Calculated properties

DD-RSH-CAM run on bixbyite Sc2O3, W in an interstitial position (W_i) (remark: further charges may be stable) finished: transition level above valence band (+3/+2) = 3.89 eV, transition level below conduction band (+3/+2) = 3.40 eV, transition level above valence band (+2/+1) = 4.14 eV, transition level below conduction band (+2/+1) = 3.15 eV, transition level above valence band (+1/0) = 5.32 eV, transition level below conduction band (+1/0) = 1.96 eV
r2SCAN+rVV10 with HSE06 band edges run on HgCd3Te4 [I-42m], Te on Hg's site, in the growth that favours it most (remark: further charges may be stable) finished: formation energy with Fermi level in mid gap = 1.44 eV
r2SCAN with HSE06 band edges run on K3P6N11 [P4132], interstitial H, in the growth that favours it most finished: formation energy with Fermi level in mid gap = 1.42 eV
r²SCAN run on perovskite GdGaO3, neutral O vacancy (V_O), O-rich chemical potential, lattice site 4c, frac. coords. [0.47, 0.25, 0.6] finished: unrelaxed formation energy = 5.92 eV, change of net moment = 0.0 μB